Within rev-vdW-DF2, the reaction CH3CH2I* → CH2CH2I* + H* on Rh(111) precovered with 1.9 (EtCp) per nm² (1.57 nm² cell) (remark: this method missed its lab check on clean surfaces' barriers; the barrier may be too high, as the path starts above the reactants' lowest state; only an estimate, as no saddle converged; a reactant or product has no intact minimum; further bonds break past the saddle) is found to have an activation energy from the adsorbed reactant of 0.99 eV.